DFT results

[rev-vdW-DF2] Al(C2H5)(acac) adsorbed on Al/Cu-terminated η2-CuAl(001) (axes b < c < a), acac: acetylacetonate: longest Al–O bond in the adsorbed species = 1.88 Å, longest C–O bond in the adsorbed species = 1.50 Å